## SrAl₂TiO₆ (I4̄2m)
DFT-r2SCAN results
a-axis lattice constant: 5.198 Å
lattice parameter c: 7.320 Å
crystal density: 4.793 g/cm^3
average nearest-neighbor distance: 1.958 Å